Within HSE06 + Boltzmann transport with a constant mean free path, Cd2Au4Ca (I4/mmm) (r2SCAN lattice parameters and atomic positions) (remark: not checked against measurements) is found to have a transverse ordinary magnetoresistance Δρ/ρ0 (three-axis mean, B × mean free path = 100 T·nm) of 3.8 %, a transverse ordinary magnetoresistance Δρ/ρ0 (three-axis mean, B × mean free path = 1000 T·nm) of 70 %, an orbital Δρ/ρ (B ∥ I, three-axis average, Bℓ = 100 T nm) of 2.5 % and an orbital Δρ/ρ (B ∥ I, three-axis average, Bℓ = 1000 T nm) of 30 %. Within r2SCAN + SOC + Boltzmann transport with a constant mean free path, CdCu2Zr (Fm-3m) (r2SCAN lattice parameters and atomic positions) (remark: not checked against measurements) is found to have a transverse ordinary magnetoresistance Δρ/ρ0 (three-axis mean, B × mean free path = 100 T·nm) of 0.92 %, a transverse ordinary magnetoresistance Δρ/ρ0 (three-axis mean, B × mean free path = 1000 T·nm) of 48 %, an orbital Δρ/ρ (B ∥ I, three-axis average, Bℓ = 100 T nm) of 0.21 % and an orbital Δρ/ρ (B ∥ I, three-axis average, Bℓ = 1000 T nm) of 4.8 %. Within r2SCAN + Boltzmann transport with a constant mean free path, PtBaGe3 (I4mm) (r2SCAN lattice parameters and atomic positions) (remark: not checked against measurements) is found to have a transverse ordinary magnetoresistance Δρ/ρ0 (three-axis mean, B × mean free path = 100 T·nm) of 1.5 %, a transverse ordinary magnetoresistance Δρ/ρ0 (three-axis mean, B × mean free path = 1000 T·nm) of 40 %, an orbital Δρ/ρ (B ∥ I, three-axis average, Bℓ = 100 T nm) of 0.68 % and an orbital Δρ/ρ (B ∥ I, three-axis average, Bℓ = 1000 T nm) of 13 %. Zn2La (Imma) (structure optimized with r2SCAN, axes chosen so that b > c > a) was studied in PBEsol + Boltzmann transport with a constant mean free path (remark: not checked against measurements), where its transverse ordinary magnetoresistance Δρ/ρ0 (three-axis mean, B × mean free path = 100 T·nm) equals 2.7 %, its transverse ordinary magnetoresistance Δρ/ρ0 (three-axis mean, B × mean free path = 1000 T·nm) equals 59 %, its orbital Δρ/ρ (B ∥ I, three-axis average, Bℓ = 100 T nm) equals 1.5 % and its orbital Δρ/ρ (B ∥ I, three-axis average, Bℓ = 1000 T nm) equals 30 %. Within LAK + Boltzmann transport with a constant mean free path, Heusler InCu2Sc (r2SCAN lattice parameters and atomic positions) (remark: not checked against measurements) is found to have a transverse ordinary magnetoresistance Δρ/ρ0 (three-axis mean, B × mean free path = 100 T·nm) of 0.91 %, a transverse ordinary magnetoresistance Δρ/ρ0 (three-axis mean, B × mean free path = 1000 T·nm) of 44 %, an orbital Δρ/ρ (B ∥ I, three-axis average, Bℓ = 100 T nm) of 0.43 % and an orbital Δρ/ρ (B ∥ I, three-axis average, Bℓ = 1000 T nm) of 7.3 %. A15 IrMo3 (r2SCAN lattice parameters and atomic positions) was studied in r2SCAN + Boltzmann transport with a constant mean free path (remark: not checked against measurements; the lattice has imaginary phonons at 295 K in one or more functionals), where its transverse ordinary magnetoresistance Δρ/ρ0 (three-axis mean, B × mean free path = 100 T·nm) equals 4.2 %, its transverse ordinary magnetoresistance Δρ/ρ0 (three-axis mean, B × mean free path = 1000 T·nm) equals 75 %, its orbital Δρ/ρ (B ∥ I, three-axis average, Bℓ = 100 T nm) equals 2.0 % and its orbital Δρ/ρ (B ∥ I, three-axis average, Bℓ = 1000 T nm) equals 20 %. CuSe (Cmcm) (r2SCAN structure, axes a < b < c) was studied in r2SCAN + Boltzmann transport with a constant mean free path (remark: not checked against measurements), where its transverse ordinary magnetoresistance Δρ/ρ0 (three-axis mean, B × mean free path = 100 T·nm) equals 0.87 %, its transverse ordinary magnetoresistance Δρ/ρ0 (three-axis mean, B × mean free path = 1000 T·nm) equals 31 %, its orbital Δρ/ρ (B ∥ I, three-axis average, Bℓ = 100 T nm) equals 0.51 % and its orbital Δρ/ρ (B ∥ I, three-axis average, Bℓ = 1000 T nm) equals 6.6 %. CoSn-type InNi (r2SCAN lattice parameters and atomic positions) was studied in r2SCAN + Boltzmann transport with a constant mean free path (remark: not checked against measurements), where its transverse ordinary magnetoresistance Δρ/ρ0 (three-axis mean, B × mean free path = 100 T·nm) equals 0.74 %, its transverse ordinary magnetoresistance Δρ/ρ0 (three-axis mean, B × mean free path = 1000 T·nm) equals 21 %, its orbital Δρ/ρ (B ∥ I, three-axis average, Bℓ = 100 T nm) equals 0.39 % and its orbital Δρ/ρ (B ∥ I, three-axis average, Bℓ = 1000 T nm) equals 10 %. Within PBEsol + Boltzmann transport with a constant mean free path, Zn2Ca (P6_3/mmc) (r2SCAN lattice parameters and atomic positions) (remark: not checked against measurements) is found to have a transverse ordinary magnetoresistance Δρ/ρ0 (three-axis mean, B × mean free path = 100 T·nm) of 2.9 %, a transverse ordinary magnetoresistance Δρ/ρ0 (three-axis mean, B × mean free path = 1000 T·nm) of 59 %, an orbital Δρ/ρ (B ∥ I, three-axis average, Bℓ = 100 T nm) of 1.2 % and an orbital Δρ/ρ (B ∥ I, three-axis average, Bℓ = 1000 T nm) of 16 %. Cu8Rb3S6 (C2/m) (crystal structure from r²SCAN, cell edges b, c, a in order of increasing length) was studied in r2SCAN + SOC + Boltzmann transport with a constant mean free path (remark: not checked against measurements), where its transverse ordinary magnetoresistance Δρ/ρ0 (three-axis mean, B × mean free path = 100 T·nm) equals 1.7 %, its transverse ordinary magnetoresistance Δρ/ρ0 (three-axis mean, B × mean free path = 1000 T·nm) equals 47 %, its orbital Δρ/ρ (B ∥ I, three-axis average, Bℓ = 100 T nm) equals 1.3 % and its orbital Δρ/ρ (B ∥ I, three-axis average, Bℓ = 1000 T nm) equals 32 %. Within HSE06 + Boltzmann transport with a constant mean free path, Al2Ti5C3 (R-3m) (r2SCAN lattice parameters and atomic positions) (remark: not checked against measurements) is found to have a transverse ordinary magnetoresistance Δρ/ρ0 (three-axis mean, B × mean free path = 100 T·nm) of 3.2 %, a transverse ordinary magnetoresistance Δρ/ρ0 (three-axis mean, B × mean free path = 1000 T·nm) of 96 %, an orbital Δρ/ρ (B ∥ I, three-axis average, Bℓ = 100 T nm) of 1.7 % and an orbital Δρ/ρ (B ∥ I, three-axis average, Bℓ = 1000 T nm) of 21 %. Within r2SCAN + Boltzmann transport with a constant mean free path, LaNi4B (P6/mmm) (r2SCAN structure) (remark: not checked against measurements) is found to have a transverse ordinary magnetoresistance Δρ/ρ0 (three-axis mean, B × mean free path = 100 T·nm) of 2.2 %, a transverse ordinary magnetoresistance Δρ/ρ0 (three-axis mean, B × mean free path = 1000 T·nm) of 52 %, an orbital Δρ/ρ (B ∥ I, three-axis average, Bℓ = 100 T nm) of 1.3 % and an orbital Δρ/ρ (B ∥ I, three-axis average, Bℓ = 1000 T nm) of 31 %.